According to r2SCAN+rVV10 on rescaled rev-vdW-DF2 geometries, an O-atom adlayer on CoAl(110) (Al/Co-terminated) (O coverage of 4.4 atoms/nm²) (remark: the same calculation in rev-vdW-DF2 missed its lab check on pure metals; the slab may have a lower magnetic state) has a mean adsorption energy per adsorbed O atom with respect to gaseous H2O minus H2, negative = exothermic of -1.12 eV.

At the r2SCAN+rVV10 on rescaled rev-vdW-DF2 geometries level, an atomic O overlayer on the Sc-terminated (010) facet of ScSi (axes c < a < b, 5.2 O atoms/nm²) (remark: the same calculation in rev-vdW-DF2 missed its lab check on pure metals) shows a mean adsorption energy per adsorbed O atom with respect to gaseous H2O minus H2, negative = exothermic of -1.72 eV.

According to RPBE on rescaled rev-vdW-DF2 geometries, a layer of atomic O on the stepped Ru(10-15) surface (14.8 O atoms/nm²) (remark: the same calculation in rev-vdW-DF2 missed its lab check on pure metals) has a mean adsorption energy per adsorbed O atom with respect to gaseous H2O minus H2, negative = exothermic of 0.49 eV.